Q: What does DLPNO-CCSD(T)/CBS//B3LYP-D4 plus ωB97M-V/SMD solvation with no outer waters give for the reaction of [Zn(H2O)6]²⁺ with C3H3N2⁻ in water to give [Zn(C3H4N2)(OH)(H2O)3]⁺ and 2 H2O (ligand, in any protonation state: imidazole) (remark: the same calculation in ωB97M-V/SMD missed its lab check; the method's mean absolute error on like measurements is 9.5 log units)?
A: The log10 of the association constant at 25 °C is 14.9.

Q: What does r2SCAN-D4/SMD//B3LYP-D4 with no outer waters give for the aqueous equilibrium [MnF5]²⁻ + F⁻ ⇌ [MnF6]³⁻ (remark: the same calculation in ωB97M-V/SMD missed its lab check; the method's mean absolute error on like measurements is 8.8 log units)?
A: The log10 of the association constant at 25 °C is 0.5.

Task: estimate the r2SCAN-D4/SMD//B3LYP-D4 with no outer waters result for the formation of [Mg(C6H5O7)(H2O)3]⁻ from [Mg(H2O)6]²⁺ and C6H5O7³⁻ with release of 3 H2O in aqueous solution (ligand, in any protonation state: citrate) (remark: the same calculation in ωB97M-V/SMD missed its lab check; the method's mean absolute error on like measurements is 8.8 log units).
Answer: log10 of the association constant at 25 °C 17.5

Task: estimate the r2SCAN-D4/SMD//B3LYP-D4 with no outer waters result for the reaction [In(H2O)6]³⁺ + C7H3NO4²⁻ ⇌ [In(C7H3NO4)(H2O)4]⁺ + 2 H2O in aqueous solution (ligand, in any protonation state: dipicolinate) (remark: the same calculation in ωB97M-V/SMD missed its lab check; the method's mean absolute error on like measurements is 8.8 log units).
Answer: log10 of the association constant at 25 °C 29.1